{"formula": "Si(100)-(2×1):F with F–Si–Si–F dimers", "case": "C atom (bonded to H, 2 C and Zr; one of 5 alike) of intact adsorbed ZrCp(NMe2)3, adsorption density 0.85 nm⁻²", "xc": "r2SCAN on r2SCAN+rVV10 geometries", "remark": "at best metastable, as a reacted form is lower", "net Bader charge of the carbon atom in the ground state [e]": -0.11, "Bader charge on core-ionised C, counting the hole's positive charge [e]": -1.26, "number of electrons gained by the adsorbate on core-hole formation from Bader analysis, which overestimates the charge transfer": 0.11, "difference between the highest and lowest initial-state C 1s shifts of like atoms [eV]": 0.13}
{"formula": "OCH3-terminated α-cristobalite SiO2(101) (4.9 OCH3/nm²)", "case": "C atom (in C2H6In; bonded to 3 H and In; one of 2 alike) of reacted InMe3 (split into C2H6In (on O) and C2H6 (with CH3 from the slab, with no bond to the surface)), adsorption density 0.61 nm⁻²", "xc": "r2SCAN on r2SCAN+rVV10 geometries", "remark": "other products may be lower", "net Bader charge of the carbon atom in the ground state [e]": -0.40, "Bader charge on core-ionised C, counting the hole's positive charge [e]": -1.23, "number of electrons gained by the adsorbate on core-hole formation from Bader analysis, which overestimates the charge transfer": 0.20, "difference between the highest and lowest initial-state C 1s shifts of like atoms [eV]": 0.26}
{"formula": "hydroxylated monoclinic HfO2(-111), with 2.3 terminal OH and 2.3 bridging OH per nm²", "case": "C atom (bonded to N and 3 C; one of 2 alike) of intact adsorbed Mo(NtBu)2(NMe2)2, coverage 0.57 per nm²", "xc": "r2SCAN on r2SCAN+rVV10 geometries", "net Bader charge of the carbon atom in the ground state [e]": 0.45, "Bader charge on core-ionised C, counting the hole's positive charge [e]": -0.67, "number of electrons gained by the adsorbate on core-hole formation from Bader analysis, which overestimates the charge transfer": 0.13, "difference between the highest and lowest initial-state C 1s shifts of like atoms [eV]": 0.15}
{"formula": "NH-terminated TiN(111) (1 ML of NH on the sites of the next N layer)", "case": "C atom (in C6H18N3Ti; bonded to 3 H and N; one of 2 alike) of the adsorbed product of the step N-Ti(NEtMe)3* + NH3 → N-Ti(NH2)(NEtMe)2* + HNEtMe (earlier: Ti(NEtMe)4 binds at N-H and loses NEtMe as HNEtMe), adsorption density 1.08 nm⁻²", "xc": "r2SCAN on r2SCAN+rVV10 geometries", "remark": "an idealized termination; the product may have lower forms", "net Bader charge of the carbon atom in the ground state [e]": 0.37, "difference between the highest and lowest initial-state C 1s shifts of like atoms [eV]": 0.20}